Formula & System & Method & Shortest Y bond length at the most stable site at the domain wall [Å] & net atomic charge of Y from Bader analysis, most stable site at the DW [e] & Shortest bond distance around Y in the more stable domain [Å] & Bader partial charge of the yttrium atom in its preferred domain [e] \\
\hline
substitutional Y_Hf defect at the (010) 180° domain wall of Pca2_1 HfO$_2$ & with the tetragonal pattern reversed and the polar layers in register, which is locally Pbca, at -2% biaxial strain across the polar axis, charge -1, defect at (0, 0, 0) of the non-polar parent's cell, one defect per 52 Å² of wall & r2SCAN+rVV10 & 2.14 & 2.24 & 2.13 & 2.24 \\